Simulation summary

Nb2Ru3Co (space group R-3m)
functional: HSE03
density of states within about 0.2 eV of the Fermi energy: 0.964 states/eV per atom

Cd2Zn3SeTe4 (space group R3m, no. 160)
functional: DFT (PBEsol)
elastic-constant Debye temperature T_D: 199.6 K